transition-state theory on rev-vdW-DF2//r²SCAN+rVV10 gives the reaction N-H* + Ti(NMe2)4 → N-Ti(NMe2)3* + HNMe2 (Ti(NMe2)4 = tetrakis(dimethylamido)titanium) at a full inhibitor layer of acetylacetone (enol) (bound by Hacac + NH2* → C5H7O2* + NH3; 3.4 per nm²), less one molecule per cell, on amorphous Si3N4 with 4.3 NH2 and 4.3 NH per nm² (1.16 nm² cell, gas at 10 Pa) (remark: not checked against measurements; a higher saddle may lie on the way; from a constrained structure, not a true saddle; its edge-sharing tetrahedra may be unusually reactive; one patch of a glass that a learned potential made; the slab has a lower form; with estimated vibrations) a Arrhenius activation energy of the reaction from the adsorbed state (250 °C) of 2.77 eV, a log10 of the rate constant of the reaction from the adsorbed state in s⁻¹ (250 °C) of -13.6, a log10 of the reverse rate constant in s⁻¹ (250 °C) of 10.5 and a log10 of the reaction probability per collision (250 °C) of -30.1. transition-state theory on ωB97M-V//r²SCAN+rVV10 predicts that the reaction O-H* + Ru(dmbd)(CO)3 → O-Ru(CO)3(dmbd·H)* (Ru(dmbd)(CO)3 = tricarbonyl(2,3-dimethylbutadiene)ruthenium) on methylated amorphous SiO2 as a model for SiOCH, with 2.8 Si–CH3 nm⁻² and 1.4 OH nm⁻² (surface cell area 1.45 nm², p = 10 Pa) (remark: r2SCAN+rVV10 missed its lab check on sticking probabilities; a lower path may exist; one patch of a glass that a learned potential made; the slab may have a lower form) has a Arrhenius activation energy of the reaction from the adsorbed state (250 °C) of 1.14 eV, a log10 of the rate constant of the reaction from the adsorbed state in s⁻¹ (250 °C) of 1.1, a log10 of the reverse rate constant in s⁻¹ (250 °C) of 1.6 and a log10 of the forward rate per site in s⁻¹, ignoring the reverse reaction (250 °C) of -7.5. transition-state theory on r²SCAN+rVV10 gives the reaction [C5H7O2]* + Hf(OtBu)4 → OtBu* + [C5H7O2]Hf(OtBu)3* (Hf(OtBu)4 = tetrakis(tert-butoxo)hafnium) at a full inhibitor layer of acetylacetone (enol) (bound by Hacac + OH* → C5H7O2* + H2O; 3.3 per nm²) on amorphous HfO2 surface bearing 6.7 OH groups per nm² (surface cell area 1.19 nm², p = 10 Pa) (remark: not checked against measurements; a higher saddle may lie on the way; an unconfirmed saddle; crowded by its periodic images; one patch of a glass that a learned potential made; with estimated vibrations) a Arrhenius activation energy of the reaction from the adsorbed state (250 °C) of 3.37 eV, a log10 of the prefactor of the reaction from the adsorbed state in s⁻¹ (250 °C) of 8.8 and a log10 of the rate constant of the reaction from the adsorbed state in s⁻¹ (250 °C) of -23.7. transition-state theory on rev-vdW-DF2//r²SCAN+rVV10 gives the reaction Ru(EtCp)2 → C14H17Ru* + H* (by C-H scission; Ru(EtCp)2 = bis(ethylcyclopentadienyl)ruthenium) at a full inhibitor layer of butylamine (bound by BuNH2 → C4H10N* + ½ H2; 2.5 per nm²) on Ru(0001) (clean surface) (surface cell area 1.57 nm², p = 10 Pa) (remark: not checked against measurements; an unconfirmed saddle; with estimated vibrations) a Arrhenius activation energy of the reaction from the adsorbed state (250 °C) of 0.81 eV, a log10 of the rate constant of the reaction from the adsorbed state in s⁻¹ (250 °C) of 5.0, a log10 of the reverse rate constant in s⁻¹ (250 °C) of 6.0 and a log10 of the reaction probability per collision (250 °C) of -7.0.